DFT results

At the r2SCAN+U level, Ba6Mn2PdTe3O18 (Immm) (remark: the magnetic order is undecided) shows a maximum local magnetic moment of 4.20 μ_B, a spontaneous magnetization of 0.22 T and an energy of the lowest non-ferromagnetic order relative to the ferromagnetic state of 0.0 meV per magnetic atom.